Simulation summary

* thermal ALD of Ni on Ni(111) from Ni(Me-amd)2, then chd, doses: 10 Pa for 2 s then 100 Pa for 10 s, with 5 s purges, Me-amd: N,N'-dimethylacetamidinate, chd: 1,3-cyclohexadiene: a mean-field microkinetic model on optB88-vdW//rev-vdW-DF2 (worse than guessing on published processes) (remark: this model missed its lab check; the model has no sink for the precursor's carbon, so any that stays limits growth; no growth of Ni, with solid C favoured; that may be false, as this functional puts deposition too far uphill) net areal density of Ni atoms added per cycle at 200 °C 0.00 atoms/nm²
* thermal NiCl2–SiH4 ALD of NiSi onto a NiSi(010) slab terminated by both Ni and Si (axes b < a < c), doses: 10 Pa for 2 s then 100 Pa for 10 s, with 5 s purges: a mean-field microkinetic model on optB88-vdW//rev-vdW-DF2 (worse than guessing on published processes) (remark: this model missed its lab check; growth may be false or begin too cold, as the functionals may put it too far downhill; growth from the precursor alone may be false; some by-products' volatility is assumed; saturation is unsure, as dense layers rebuild the surface; unlimited, CVD-like growth from an endless supply of gas, off the film's composition; the amount may depend on the film's assumed reach) net areal density of Ni atoms added per cycle at 400 °C 43 atoms/nm², net areal density of Si atoms added per cycle at 400 °C 87 atoms/nm²